Computed values

In2Al2BAs5 in Cm by PET-MAD-S 1.6+D3(BJ) (machine-learned potential) → lowest zone-center optical phonon frequency (negative if imaginary) 52.04 1/cm
MnP-type NiSi in Pnma, (100) surface, 7.7 Å film by PBE (remark: doubtful: it includes the strain energy of another functional's geometry) → surface energy per unit area 2.08 J/m²
ScIn2GaO6 in #146 by MS2 (remark: doubtful: it includes the strain energy of another functional's geometry) → mixing energy relative to ScIn3O6 and ScGa3O6 in the R3 structure 13.48 meV atom⁻¹
cubic Ti2C by PBE → density of electronic states g(E) within roughly 0.4 eV on either side of the Fermi level 0.542 states/eV per atom
AlTaN2O in #9 by PBE0 → calculated maximum gap around the Fermi energy 5.014 eV, calculated E_LUMO − E_HOMO 5.014 eV
Pb2CSe2 in #119 by r2SCAN+rVV10 → density of electronic states g(E) within roughly 0.4 eV on either side of the Fermi level 0.210 states/eV per atom
AsPTe3 in #12, two-dimensional crystal, 1L by optB86b-vdW → CBM effective mass 0.12 m0
ScTi3N4 in #166, niobium substituting for titanium (site 1 of 2), doped with 16.7% niobium by PBEsol → a 3.023 Å, unit-cell parameter c 29.81 Å, average nearest-neighbor distance at the 6-coordinate dopant site 2.186 Å, relative change in volume per atom 1.568 %